According to r²SCAN on r²SCAN+rVV10 geometries, a surface Ru atom (bonded to O and 9 Ru, and to Hf of the adsorbate; 1.2 Å below the adsorbate-free surface's top heavy atom; one of 2 alike) beside the adsorbed product of the step Hf(NMe2)4 → Hf(NMe2)3* + NMe2* on Ru(0001), with a quarter layer of O in hcp hollows (2×2) (coverage 0.99 per nm²) (remark: the product may have lower forms) has a Bader atomic charge q(Ru) in the electronic ground state of -0.05 e, a Bader charge on Ru in the core-hole state, including the charge of the hole of -0.32 e and an initial-state Ru 3d5/2 CLS range over like atoms (max − min) of 0.17 eV.
At the r²SCAN on r²SCAN+rVV10 geometries level, a surface Ru atom (bonded to 6 Al and 4 Ru, and to Cl of the adsorbate; 0.1 Å above the adsorbate-free surface's top heavy atom; one of 2 alike) beside reacted AlMeCl2 (split into CH3AlCl (on Ru) and Cl (on Al and Ru)) on pristine RuAl(110) (coverage 1.00 × 10¹⁴ cm⁻²) (remark: other products may be lower) shows a Bader atomic charge q(Ru) in the electronic ground state of -1.54 e and a Bader charge on Ru in the core-hole state, including the charge of the hole of -1.40 e.